Simulation summary

Ba2Au2Ag2Sn3Ge in C2, #5 was studied in DFT (PBEsol), where its mean separation ⟨d⟩ between germanium and its 5 closest neighbors equals 2.632 angstrom and its mean separation ⟨d⟩ between tin and its 5 closest neighbors equals 2.804 angstrom.